Simulation summary

| formula | space group | system | functional | remark | result |
|---|---|---|---|---|---|
| reaction of aqueous HF2⁻ and NH4⁺ with Si(SiH3)F2-H that breaks its Si-H bond (a cluster representing silicon) | - | associative reaction path, 1 M etchant as a preformed complex, 3 added explicit waters | DLPNO-CCSD(T)/CBS//B3LYP-D4 plus ωB97M-V/SMD solvation | this method missed its lab check; no saddle was found, so a constrained structure stands in for it | ΔG of TS1 for Si-F bond formation at 25 °C with respect to the separate reactants 34.2 kJ/mol |
| non-crystalline In-Ga oxide of metal composition In:Ga = 1:1 | - | O atom (bonded to 2 In and 1 Ga at 1.84 to 2.29 Å), defect-free, melt-quenched sample 5 | LAK on r²SCAN geometries | such values missed their lab check; a learned potential made the glass | ¹⁷O C_Q 4.66 MHz |
| thermal ALD of Rh on Rh(111) using Rh(CH2CHCH2)3 and CH3CH2OH | - | doses: 10 Pa for 2 s then 100 Pa for 10 s, with 5 s purges | a mean-field microkinetic model on optB88-vdW//rev-vdW-DF2 (worse than guessing on published processes) | this model missed its lab check; the precursor already loosens a ligand as it lands; the model has no sink for the precursor's carbon, so any that stays limits growth; no growth of Rh, with solid C favoured; that may be false, as this functional puts deposition too far uphill | net number of Rh atoms deposited per unit area per cycle at 400 °C 0.00 atoms/nm² |
| Ru(0001)-(2×2)-O (hcp hollow, 1/4 ML) | - | band of the symmetric Ru-O stretch of O bonded to three Ru and Ti (the higher in wavenumber of 2 such; one mode per cell) at the reacting site after the step TiCl4 → TiCl3* + Cl*, A_cell = 1.0 nm² | rev-vdW-DF2 | not checked against measurements; the product may have lower forms | infrared intensity per cell for polarization perpendicular to the surface 3.2 km/mol |
| amorphous In-Ga oxide (In:Ga = 1:5) | - | O atom (of a hydroxyl; neighbours Ga at 1.87 Å (which has 4 O), Ga at 2.06 Å (5 O); H at 0.972 Å; 0.97 Å from the defect) at interstitial H (charge +1; as a hydroxyl; nearest metals Ga at 2.4 Å, Ga at 2.5 Å, Ga at 2.6 Å, Ga at 2.8 Å and Ga at 3.1 Å) | r²SCAN with a full core hole | such values missed their lab check; a learned potential made the glass; includes a lasting rearrangement of the glass | oxygen K-edge absorption threshold shift ΔE relative to the same atom in the absence of the defect 1.79 eV; shift of the intensity-weighted mean energy of the O K-edge absorption vs. the same atom with the defect absent 0.88 eV |
| bixbyite In2O3 | - | Ba-for-In substitution (Ba(In)), -1 charge state, on the S6 indium site | GGA-PBEsol | rough, as an atom is too loosely held to be harmonic | Ba–O bond-stretching force constant (3 nearest O neighbours) 4.3 eV/Å²; bond-stretching force constant k between Ba and its 4th through 6th closest O atoms 2.4 eV/Å² |
| non-crystalline Ga-Zn oxide of metal composition Ga:Zn = 1:1 | - | O atom (bonded to 2 Ga and 1 Zn; to 1 Ga and 2 Zn without the defect; 2.34 Å from the defect) at an O vacancy (charge +2; the missing O was bonded to 2 Ga and 1 Zn; nearest metals Ga at 1.9 Å, Zn at 2.0 Å, Ga at 2.7 Å, Ga at 3.3 Å and Zn at 3.4 Å) | LAK on r²SCAN geometries | such values missed their lab check; a learned potential made the glass | ¹⁷O C_Q 4.52 MHz |
| bare GaAs(110) | - | etch step *GaCl2 + Cl2(g) → *GaCl2-Cl + Cl (on 1 As), where Cl is shared with Ga (Cl2 splitting its Cl-Cl bond; once the site has reacted with 2 Cl2), 1.35 nm² cell | RPBE//r²SCAN+rVV10 | not checked against measurements; a barrierless path may exist; a higher saddle may lie on the way; a lower path may exist; the molecule first splits at other atoms; the saddle covers only a later part of the step; the saddle covers only part of the step | activation energy of the reverse reaction 0.20 eV |
| glassy Ga2O3 | - | Ga atom (bonded to 4 O; 3.98 Å from the defect) at an O vacancy (charge +2; the missing O was bonded to 3 Ga; nearest metals Ga at 1.9 Å, Ga at 2.1 Å, Ga at 2.4 Å, Ga at 3.5 Å and Ga at 3.5 Å) | LAK on r²SCAN geometries | such values missed their lab check; a learned potential made the glass | C_Q(⁷¹Ga) 13.3 MHz |
| free-standing (-111) slab of monoclinic (P21/c) ZrO2 with 6 cation layers | - | adsorbate 2 H2O on each face, 1 Sr on Zr site(s) and 1 O vacancy per 44 Å² surface cell, dopants in the outermost cation layer | r²SCAN+rVV10 | not checked against measurements; includes a lasting rearrangement of the host | average effective coordination number (ECN) of strontium atoms 6.7; ⟨d_bond⟩ of Sr 2.508 angstrom; mean Sr Bader charge 1.65 e; minimum distance between Sr and the oxygen vacancy 3.84 angstrom; average change in the vectors between bonded atoms far from any dopant 0.01 angstrom |
| Si2Cl6 adsorbed on bare θ-TaN(0001), ending in Ta | - | coverage 1.12 per nm², reacted: split into Si2 (on Ta) and 6 × Cl (on Ta), 6 Si-Cl bonds opened | vdW-DF2 | the same calculation in r2SCAN+rVV10 missed its lab check; the surface is metastable, as it has a lower form; other products may be lower | energy of reactive adsorption from the gas phase, negative for exothermic adsorption -7.90 eV |
| Ir(hfac)(CO)2* → Ir(hfac)(CO)* + CO* on Ir(111) with 15.5 Zn atoms nm⁻² preadsorbed | - | 1.61 nm² cell, hfac: hexafluoroacetylacetonate | optB88-vdW//rev-vdW-DF2 | the same calculation in rev-vdW-DF2 missed its lab check on clean surfaces' barriers; it binds differently on the clean surface | change in transition-state energy from the clean surface, with both energies relative to the gas 2.50 eV |
| reaction Al(CH3)* → Al* + CH3* on Al-terminated Al3Ta(110) precovered with 9.3 C per nm² | - | lateral cell area: 1.4 nm² | harmonic transition-state theory on rev-vdW-DF2 | this method missed its lab check on clean surfaces' barriers; the surface itself rearranges; the layer rearranges into a lower form than its reference; the layer has a lower arrangement that the search missed; counts from the reactant's rearranged layer; the top may be too high, as its layer is in a higher form than the reactant's; the search may have missed a lower arrangement of the layer; may include a further rebuilding of the surface | log10 of the forward rate coefficient in s⁻¹ at 200 °C 12.2; log10 of the forward rate coefficient in s⁻¹ at 300 °C 12.2; log10 of the forward rate coefficient in s⁻¹ at 400 °C 12.2 |
| initially bare Si0.5Ge0.5(100)-p(2×2) with buckled dimers after adsorption of 0.8 O per nm² | - | removal of one surface atom as SiO(g), A = 1.23 nm² per surface cell | RPBE//r²SCAN+rVV10 | not checked against measurements; a rebuilt layer, which a real surface needn't reach; an upper bound; one random arrangement of the alloy | removal energy at the easiest site found, with any ligands taken from the surface 2.76 eV |
| MgO | Fm-3m | Ga on Mg's site next to a vacancy of Mg, charge -1, atom: O with 1 Ga at 1.96 Å and 4 Mg at 2.00 to 2.15 Å, 2.0 Å from the defect | PBEsol ΔSCF on r²SCAN geometries | such values missed their lab check | O 1s XPS chemical shift relative to the defect-free host -0.50 eV |
| diamond cubic Si | #227 | Bi–Ni complex (Bi(Si)–Ni(i)), net magnetization 0 μB (q = +1), 1 μB (q = 0) | HISS | the pair isn't bound at some charges; depends on the cell's size; such values missed their lab check | free-to-bound emission linewidth at 0 K (hole capture in charge state 0) 0.06 eV |